transition-state theory on HSE06-D3(BJ)//r²SCAN+rVV10 with a ωB97M-V cluster correction run on hydroxylated α-cristobalite SiO2(101) (single silanols, 4.9 OH/nm²), reaction O-InMe(dmp)* + NH3 → O-In(NH2)(dmp)* + CH4 (co-reactant's ligand exchange; following O-H* + InMe2(dmp) → O-InMe(dmp)* + CH4; the grafted In is bonded to one O of the surface; dmp = 3-dimethylaminopropyl), periodic cell with a 1.63 nm² cross section (remark: r2SCAN+rVV10 missed its lab check on barriers; a higher saddle may lie on the way) finished: log_10 k(300 °C) for barrier crossing by the adsorbed reactant (k in s⁻¹) = 0.7, log_10 k(400 °C) for barrier crossing by the adsorbed reactant (k in s⁻¹) = 2.4